We ran HISS on near-interfacial V_O defect with one S atom added, a-Al<sub>2</sub>O<sub>3</sub> on a-InGaZn<sub>4</sub>O<sub>7</sub> (within non-crystalline Al<sub>2</sub>O<sub>3</sub>, 0.2 Å from interface no. 1) (remark: one site in one model; a nearby site is lower; a lower state of another sort isn't counted; a lower structure may be missing; the passivant doesn't stay bonded at the defect; includes a wider rearrangement of the stack; not checked against measurements) and found that its binding energy of S relative to a free S atom (positive if bound), Fermi level at the VBM of amorphous InGaZn<sub>4</sub>O<sub>7</sub> is 10.11 eV and its detachment energy of sulfur as a free atom when the Fermi level lies at midgap of amorphous InGaZn<sub>4</sub>O<sub>7</sub> is 3.32 eV.